Computed values

According to PBE0-D3(BJ)//ωB97X-D3(BJ), the gas-phase dissociative ionization e⁻ + AlMe(acac) → AlMe⁺ + acac + 2 e⁻ (acac: acetylacetonato) (remark: not checked against measurements) has a thermochemical threshold at 0 K of 11.75 eV.